Computed values

- triclinic ordered SbTeSe$_{0.75}$S$_{0.25}$ (No. 1): PET-OMAD-S+D3(BJ) (machine-learned potential) (remark: doubtful) formation energy referenced to the C2/m phases of SbTeSe and SbTeS 3.371 meV atom⁻¹